Al6BAs7 (space group R3m, #160) / mBEEF / computed minimum vertical band gap: 0.791 eV
HfFePd6 (space group P4/mmm, #123), -2.4% biaxial strain in the (001) plane / PET-OMat-S (machine-learned potential) / mean atomic volume: 15 A^3/atom
YLuTa2O8 (space group I-4, #82) / HSE06 / computed minimum vertical band gap: 6.247 eV
Pd3Se2 (space group R32, #155) / SCAN+rVV10 / N(E) within ~0.2 eV of E_F: 0.351 states/eV per atom
La2MnCo3P4 (space group P-4m2) / HSE06 (remark: without LO-TO splitting) / ω_max(Γ): 388 cm^-1
Fe5Ga2Al (space group I4/mmm, #139), no spin / rMS-RPBEl / N(E) within ~0.2 eV of E_F: 1.372 states/eV per atom / total energy with respect to the ferromagnetically initialised solution: 320.0 meV per Fe atom
ZnAlSbSe (space group R3m) / optPBE-vdW / formation enthalpy: -0.5 eV/atom
Mg2NaAlTe4 (space group I-42m, #121) / PBEsol / formation enthalpy: -0.7 eV/atom